Crystal & Symmetry & Theory & Result \\
\hline
ZnMo2O7 (zinc molybdenum oxide) & P21 & r²SCAN shifted to the HSE06 gap & principal index of refraction at λ = 589 nm with vibration direction 49° from c 2.01; refractive index along the b axis at 589 nm 2.09; index of refraction at 30° to the a-axis for a wavelength of 589 nm 2.11 \\
Rb2Y2NpS6 (rubidium yttrium neptunium sulfide) & C2/m & r²SCAN+rVV10 shifted to the HSE06 gap & long-wavelength refractive index 2.07; high-frequency dielectric constant ε_∞ 4.29; refractive index at 589 nm 2.15; Δn(λ → ∞) 0.140; birefringence at 589 nm 0.171; reciprocal dispersive power 18 \\
TlRuV2O8 (thallium ruthenium vanadium oxide) & C2/m & r2SCAN meta-GGA & magnitude of the spin contribution to the ruthenium magnetic moment in the presence of SOC 1.46 μ_B \\
Fe-Pd-Au compound Fe2Pd8Au & Immm & r2SCAN meta-GGA & V_zz(Fe) -1.97 ×10²¹ V/m²; Fe quadrupolar asymmetry parameter η_Q 0.47 \\
Li2MgHgI6 (lithium magnesium mercury iodide) & R3 & r²SCAN+rVV10 shifted to the HSE06 gap & long-wavelength refractive index 2.14; high-frequency dielectric constant ε_∞ 4.58; refractive index at 589 nm 2.26; Δn(λ → ∞) 0.209; birefringence at 589 nm 0.277; absorption threshold for vertical transitions at α = 1 μm⁻¹ 2.85 eV \\
Y3Co6Ge5 (yttrium cobalt germanide) & Pmmn & r2SCAN meta-GGA & mean Bader atomic volume of yttrium 14.7 Å³; mean Bader atomic volume of cobalt 14.1 Å³; mean Bader atomic volume of germanium 19.0 Å³ \\
MgPd4Sn5 & C2/m & r2SCAN meta-GGA & optical dielectric constant (real part, 633 nm) -9.6; imaginary permittivity ε″ at 633 nm 23 \\
Ir-Pt compound Ir4Pt & I4/m & r2SCAN meta-GGA & CIELAB lightness L* 89; redness (a*) 0.00; CIELAB yellow-blue coordinate b* 0.00; C* value in CIELAB color space 0.00 \\